Simulation summary

compound	case	functional	remark	non-dissociative adsorption energy (negative if bound) [eV]
a-Si3N4 with 4.3 NH2/nm² and 4.3 NH/nm²	RuO4 adsorbed on a full inhibitor layer of acetylacetone (enol) (bound by Hacac + NH2* → C5H7O2* + NH3; 3.4 per nm²), less one molecule per cell,, 1.16 nm² supercell	rev-vdW-DF2//r2SCAN+rVV10	not checked against measurements; one patch of a glass that a learned potential made; the slab has a lower form	-0.48
clean (110) facet of W	acetylacetone (enol) adsorbed, 1.13 nm² supercell	r2SCAN+rVV10	-	-3.12
clean (110) facet of Mo	CF3C2H4SH adsorbed, 1.12 nm² supercell	r2SCAN+rVV10	-	-1.91
a-WO3 surface (4.1 OH nm⁻²) representing the native oxide of tungsten	tetrakis(dimethylamido)hafnium adsorbed on a full inhibitor layer of bis(dimethylamino)dimethylsilane (bound by SiMe2(NMe2)2 + 2 H* → SiC4H13N* + C2H7N; 2.0 per nm²), less one molecule per cell,, 1.46 nm² supercell	rev-vdW-DF2//r2SCAN+rVV10	not checked against measurements; one patch of a glass that a learned potential made	-0.82
amorphous Al2O3 with 7.2 OH/nm²	tetrakis(dimethylamido)molybdenum adsorbed on a full inhibitor layer of bis(dimethylamino)dimethylsilane (bound by SiMe2(NMe2)2 + H* → SiC4H12N* + C2H7N; 1.8 per nm²), 1.11 nm² supercell	r2SCAN+rVV10	not checked against measurements; one patch of a glass that a learned potential made; the slab has a lower form	-0.61
TiN (100), bare	bis(cyclopentadienyl)ruthenium adsorbed on a full inhibitor layer of acetylacetone (enol) (bound by Hacac → C5H7O2* + ½ H2; 3.4 per nm²), less one molecule per cell,, 1.78 nm² supercell	optB88-vdW//r2SCAN+rVV10	not checked against measurements	-0.68
clean (0001) facet of Co	MoO2Cl2 adsorbed on a full inhibitor layer of acetylacetone (enol) (bound by Hacac → C5H7O2* + ½ H2; 2.7 per nm²), 1.47 nm² supercell	optB88-vdW//r2SCAN+rVV10	not checked against measurements; the adsorbed precursor is ionized, so this holds only at about one per cell	-0.61
bare Ru(0001)	MoCl5 adsorbed on a full inhibitor layer of butylphosphonic acid (bound by BuPO3H2 → PC4H10O3* + ½ H2; 5.7 per nm²), 1.57 nm² cell	optB88-vdW//r2SCAN+rVV10	not checked against measurements; the adsorbed precursor is ionized, so this holds only at about one per cell; the reference layer relaxed to a lower form	-1.70
SiO2(101) (α-cristobalite, 4.9 single SiOH/nm²)	HfCl4 adsorbed, 1.63 nm² supercell	HSE06-D3(BJ)//r2SCAN+rVV10	not checked against measurements	-1.22
amorphous HfO2 with 6.7 OH/nm²	TiCl4 adsorbed, 1.19 nm² supercell	ωB97M-V//r2SCAN+rVV10	not checked against measurements; includes a surface proton's move; one patch of a glass that a learned potential made; the adsorbed molecule has a nearly broken bond	-2.33
monoclinic ZrO2(-111), hydroxylated (4.5 bridging OH per nm²)	tricarbonyl(trimethylenemethane)ruthenium adsorbed on a full inhibitor layer of butanethiol (bound by BuSH + OH* → C4H9S* + H2O; 3.0 per nm²), 1.33 nm² supercell	HSE06-D3(BJ)//r2SCAN+rVV10	not checked against measurements; includes a rearrangement of the surface	-0.90
clean (111) facet of Cu	bis(hexafluoroacetylacetonato)copper adsorbed, 1.48 nm² supercell	optB88-vdW//r2SCAN+rVV10	not checked against measurements; a lower, reacted state exists; the adsorbed molecule has a nearly broken bond	-1.80